crystal  space group  theory  average volume per atom [Å3/atom]
HfTiGeSi3  C2  PBEsol  15